{"formula": "CdBe7S5Se3", "sg": "P3m1", "xc": "r2SCAN+rVV10", "hole mass (harmonic mean over directions) [m_e]": 0.695, "median energy of the optical transitions [eV]": 7.359}
{"formula": "Sn3Ge2SiN8", "sg": "R3m", "case": "+1% uniaxial strain along [1-100]", "xc": "DFT-r2SCAN", "hole mass (harmonic mean over directions) [m_e]": 0.663, "energy relative to the unstrained cell [meV/atom]": 1.213, "uniaxial stress, positive in tension [GPa]": 3.728}
{"formula": "Li3AsS3Te", "sg": "R3m", "xc": "TASK", "hole mass (harmonic mean over directions) [m_e]": 1.988}
{"formula": "davemaoite (CaSiO3)", "sg": "Pm-3m", "case": "uniaxial [001] strain of -3%", "xc": "DFT-PBEsol", "hole mass (harmonic mean over directions) [m_e]": 0.871, "energy relative to the unstrained cell [meV/atom]": 8.186, "uniaxial stress, positive in tension [GPa]": -9.849}
{"formula": "MgZn2WN4", "sg": "I-42m", "xc": "mBJ", "hole mass (harmonic mean over directions) [m_e]": 0.966}
{"formula": "PbZn3SSe3", "sg": "Pmm2", "case": "uniaxial [010] strain of +1.5%", "xc": "DFT-HSE06", "remark": "doubtful", "hole mass (harmonic mean over directions) [m_e]": 0.686}
{"formula": "LuTaO4", "sg": "Cmc21", "case": "+1% uniaxial strain along [001]", "xc": "TASK", "hole mass (harmonic mean over directions) [m_e]": 1.833}
{"formula": "Pb2GeI6", "sg": "R-3m", "xc": "rev-vdW-DF2", "hole mass (harmonic mean over directions) [m_e]": 1.224, "shear modulus (Hill average) [GPa]": 7.56, "Young's modulus (Hill average) [GPa]": 19.35, "elastic constant C11 [GPa]": 29.30, "elastic constant C12 [GPa]": 9.48}
{"formula": "Mg2Zn4Se5Te", "sg": "Cm", "case": "-1% isotropic strain within the (100) plane", "xc": "DFT-r2SCAN", "hole mass (harmonic mean over directions) [m_e]": 0.382, "energy relative to the unstrained cell [meV/atom]": 1.856, "mean in-plane stress, positive in tension [GPa]": -1.138}
{"formula": "Cs5AuO2Te", "sg": "P4/mmm", "case": "uniaxial [001] strain of +0.75%", "xc": "DFT-PBEsol", "remark": "doubtful", "hole mass (harmonic mean over directions) [m_e]": 1.681}
{"formula": "C6F4Br2", "sg": "P21/c", "case": "lattice fixed to that of C6F4I2", "xc": "optB88-vdW", "remark": "doubtful", "hole mass (harmonic mean over directions) [m_e]": 3.027}
{"formula": "Na2LaInSe4", "sg": "P2/m", "xc": "WC", "hole mass (harmonic mean over directions) [m_e]": 0.299}